Ta3W2N5 in P-6m2, on the lattice of Ta3Nb2N5 / DFT (LDA) / DOS within ~0.2 eV of E_F: 0.374 states/eV per atom
V5Al in #65, on the lattice of Nb5Al / WC / DOS within ~0.2 eV of E_F: 1.470 states/eV per atom
NbV4Ge in #65 / revTPSS / DOS within ~0.4 eV of E_F: 1.017 states/eV per atom
LaYO3 in P-3m1 / DFT-PBEsol / volume per atom: 15 Å³ per atom
PdNiO2 in #166, -1% biaxial strain in the (0001) plane / DFT-r2SCAN (remark: without LO-TO splitting) / highest Γ-point phonon frequency: 628 cm⁻¹
NiPd2O4 in #65 / RPA@r2SCAN / E_f: -0.4 eV atom⁻¹
Zr3Ni in #123 / EAM (force field) (remark: without LO-TO splitting) / highest Γ-point phonon frequency: 213 cm⁻¹
HfCuGa in #71 / r2SCAN+SOC / DOS within ~0.2 eV of E_F: 0.580 states/eV per atom
1T-zirconium ditelluride in #164 / BEEF-vdW (remark: without LO-TO splitting) / highest Γ-point phonon frequency: 203 cm⁻¹
Pt8Ni2ZnHg in #139 / DFT-PBEsol / minimum optical phonon frequency ω_min at the Γ point (imaginary modes negative): 54.48 cm⁻¹
Hf3TaC in #221 / DFT-HSE06 / calculated bandgap energy: 0.0 eV
Mg2SnPbS2Se2 in #8, -1% uniaxial strain along [001] / PET-OMAD-S (machine-learned potential) / elastic strain energy: 0.425 meV per atom / stress along the uniaxial loading direction (positive for tension): -0.563 GPa
NiBiTe in #31 / r2SCAN+rVV10 / E_f: -0.2 eV atom⁻¹
GaAlSSe2 in #9, -4.5% biaxial strain in the (001) plane / DFT-r2SCAN / volume per atom: 22 Å³ per atom
NaAg3TiSe4 in #215 / DFT-PBEsol / minimum optical phonon frequency ω_min at the Γ point (imaginary modes negative): 34.19 cm⁻¹ / average ε_∞: 6.299 / directionally averaged long-wavelength refractive index: 2.510 / optical birefringence (extraordinary minus ordinary): 0.000
dehydroxylated pyrophyllite (Al2Si4O11) in #2, +1.5% uniaxial strain along [010] / SevenNet-l3i5+D3(BJ) (machine-learned potential) / minimum optical phonon frequency ω_min at the Γ point (imaginary modes negative): 79.36 cm⁻¹